Simulation summary

[RPBE] Al1 As2 Ga2 In1 Sb2 (Pm) (remark: doubtful: it includes the strain energy of another functional's geometry): E_mix (ref. InGa3As2Sb2 and InAl3As2Sb2, both Pm) = 0.621 meV per atom